Calculated properties

## Si dangling bond (backed by three C) with N in place of the Si near the interface of Al2O3 on 4H-SiC(0001), 4H-SiC(0001) Si-face/Al2O3, interface no. 1, 0.9 Å on the semiconductor side
HISS results
remark: one site in one model; a metastable level in HSE06; the same calculation in HSE06 missed its lab check
thermodynamic transition level ε(0/-1) relative to the 4H-SiC valence band maximum: 3.42 eV
thermodynamic transition level ε(-1/-2) relative to the 4H-SiC valence band maximum: 3.50 eV

## N_O defect in amorphous In2O3
HSE06 (relaxed in HSE06) results
remark: a learned potential made the glass; not checked against measurements, and a related check on crystals missed
σ of ε(+1/-1) over sites: 0.23 eV
σ of ε(+1/0) over sites: 0.41 eV
σ of ε(0/-1) over sites: 0.41 eV
standard deviation of ε(+1/-1) − E_VBM across sites: 0.26 eV
standard deviation of ε(+1/0) − E_VBM across sites: 0.42 eV
standard deviation of ε(0/-1) − E_VBM across sites: 0.41 eV

## the gas-phase dissociative electron attachment e⁻ + Si(CH2SiMe3)Cl3 → Si(CH2SiMe3)Cl2 + Cl⁻
ωB97M-V//ωB97X-D3(BJ) results
remark: not checked against measurements
0 K thermochemical threshold energy: 1.28 eV

## hydrolysis of the In–N bond in the InN cluster model In(OH)2(H2O)-NHIn(OH)2(H2O) by H2O in aqueous solution, microsolvated by 3 additional waters, hydrolysis in pure water
LC-ωPBE-D3(BJ)/SMD//B3LYP-D4 results
remark: this method missed its lab check; includes the metal's uptake of water; the metal may hold too few waters; forms with a further bridge, which can be much lower, were left out
G_rel of the reactant complex (RC) at 25 °C, with the infinitely separated reactants set to zero: -28.7 kJ/mol
transition-state Gibbs energy with respect to the separated reactants (In–N scission, 25 °C): 32.5 kJ/mol
Gibbs free energy change from the separated reactants to the product complex at 25 °C: -27.5 kJ/mol

## amorphous indium-gallium oxide (3:1 In:Ga), O atom (of a hydroxyl; neighbours In at 2.08 Å (which has 5 O), In at 2.19 Å (6 O); H at 0.970 Å; 0.97 Å from the defect) at interstitial H (charge +1; as a hydroxyl; nearest metals In at 2.6 Å, In at 2.6 Å, Ga at 2.8 Å, In at 2.8 Å and In at 3.2 Å), spectral broadening 1 eV, measured ZnO peak used as the energy calibration standard
r2SCAN with half a core hole results
remark: not checked against measurements; a learned potential made the glass; includes a lasting rearrangement of the glass
O K-edge XANES peak height (absolute cross section, peak 1 of 3): 1.17 Mb
O K-edge XANES peak height (absolute cross section, 2nd of 3 peaks): 0.93 Mb
photoabsorption cross-section σ at the 3rd of 3 O K-edge peaks: 0.53 Mb

## dried non-crystalline SiO2 with strained, surface-exposed Si and free OH at an areal density of 1.4 nm⁻², C atom (bonded to 3 H and N; C-N 1.45 Å; one of 3 alike) of intact adsorbed Hf(NEtMe)4, adsorbate coverage of 0.69 per nm²
HSE06 ΔSCF on r2SCAN+rVV10 geometries results
remark: its lab check passed, but had no case like this; one small patch, and a learned potential made the glass; the surface is metastable, as it has a lower form; at best metastable, as a reacted form is lower
EB(C 1s) (adsorbate-free surface E_vac = 0, calibrated to one experimental line): 291.13 eV

## silicon (Si) (space group Fd-3m), sulfur interstitial at the Lomer edge dislocation, Burgers vector 1/2⟨110⟩, line along ⟨110⟩, glide plane (001), core structure: 5/7 ring, one defect per 15.4 Å of line
HSE06 on r2SCAN geometries results
remark: not checked against measurements; the crystal between the cell's cores is strongly sheared
most stable charge state at the dislocation core with the Fermi level at mid-gap: 0.00 e
stable q (bulk site, EF − EV = Eg/2): 0.00 e

## amorphous oxide with a metal composition of In:Ga:Zn = 10:1:1, In atom (bonded to 6 O; to 5 O without the defect; 2.58 Å from the defect) at interstitial H (charge +1; as a hydroxyl; nearest metals In at 2.5 Å, In at 2.6 Å, In at 2.6 Å, In at 2.9 Å and In at 3.1 Å)
LAK on r2SCAN geometries results
remark: such values missed their lab check, which had only other elements; a learned potential made the glass
¹¹⁵In C_Q: 172 MHz